Simulation summary

According to r2SCAN, As2BaMn2(001) surface (I4/mmm) (top layer a half-occupied layer of Ba, then As) (remark: The ionisation energy lies outside the usual range, so it may be wrong) has a surface energy of 0.63 J/m2. At the r²SCAN with HSE06 band edges level, the V_Ga defect in BiGaO6Te (P312) (remark: further charges may be stable) shows a ZPL energy for electron capture by the 0 charge state of 2.92 eV, a Franck–Condon shift for electron capture at charge 0 of 1.37 eV, a mean phonon energy ħω for electron capture at q = 0 of 86 meV, a lower limit of the Huang-Rhys parameter for electron capture at q = 0 of 16.0, a classical barrier for electron capture by multiphonon emission at a center of charge 0 of 0.44 eV and a peak emission energy Eem for electron capture at charge 0 (if radiative) of 1.55 eV.